Calculated properties

At the BLYP+D3 level, CdGa2GeN4 (space group I-42m) shows an average volume per atom of 12.9 Å³/atom. At the BEEF-vdW level, rhombohedral MoB2 shows a D(E) averaged from about 0.4 eV below to about 0.4 eV above EF of 0.304 states/eV per atom. At the r²SCAN level, a (11-20)-oriented Sc4GaAlN2 surface (space group P-6m2, No. 187) (6.4 Å thick film) shows a workfunction of 2.90 eV. According to r²SCAN, MoCr4 (space group I4/m, No. 87) has a lattice parameter along the a axis of 6.495 Å, a lattice constant c of 2.908 Å, a crystallographic density Dx of 8.229 g cm⁻³, a mean nearest-neighbour distance of 2.487 Å and a minimum distance between any two atoms of 2.472 Å. At the GGA-PBEsol level, V6Co5Ir (space group Immm, No. 71) shows a crystallographic density Dx of 9.111 g cm⁻³, a mean nearest-neighbour distance of 2.471 Å, a lattice parameter along the a axis of 4.085 Å, a lattice parameter b of 5.775 Å, a lattice constant c of 12.25 Å and an average distance d_avg from V to the 14 nearest atoms of 2.667 Å. At the LDA level, the N_S defect (next to 3 Cu and 1 Ge) in Cu2GeS3 (space group Imm2, No. 44) (1 of 15 replaced) shows a D(E) averaged from about 0.4 eV below to about 0.4 eV above EF of 0.212 states/eV per atom. According to vdW-DF3-opt1, a (1 1 0)-oriented BaZn surface (space group Pm-3m, No. 221) (5.6 Å thick film) has a workfunction of 2.62 eV. At the HSEsol+SOC level, a (0 1 0)-oriented CdS surface (space group Pmmn, No. 59) (19.1 Å thick film) shows a calculated band-gap energy of 2.27 eV. In the lab, bulk CdS (phase not stated) shows a band gap of 2.4 eV (direct, bulk).